DFT results

3-hexyne adsorbed on amorphous SiO2 with 4.1 F per nm², 0.69 intact molecules per nm²; r2SCAN+rVV10 (remark: one small patch, and a learned potential made the glass; the surface is metastable, as it has a lower form); surface deformation energy: 0.01 eV; adsorbate distortion energy: 0.00 eV; interaction energy of the deformed adsorbate and surface: -0.60 eV; nonlocal vdW term of the adsorption energy: -0.42 eV